α-cristobalite SiO2(101) with 4.9 single silanols per nm², reaction O-As(OEt)2* + Sb(SiMe3)3 → O-As(OEt)(Sb(SiMe3)2)* + SiMe3(OEt) (ligand swap with a co-reactant; following O-H* + As(OEt)3 → O-As(OEt)2* + EtOH; the grafted As is bonded to one O of the surface), 1.63 nm² cell by ωB97M-V//r2SCAN+rVV10 (remark: not checked against measurements) => activation barrier (from the adsorbed state) 1.62 eV, transition-state energy (relative to the separated reactants) 0.73 eV, reverse barrier (from the adsorbed products) 1.95 eV, overall barrier (largest rise from any state to a later one, desorption included) 1.62 eV
β-Si₃N₄(0001) (OH: 6.0/nm², NH: 6.0/nm²), reaction O-H* + WF6 → O-WF5* + HF (first ligand exchange), 1.50 nm² surface cell by r2SCAN+rVV10 (remark: this method missed its lab check on barriers; a lower path may exist; other bonds change too) => activation barrier (from the adsorbed state) 1.15 eV, overall barrier (largest rise from any state to a later one, desorption included) 1.15 eV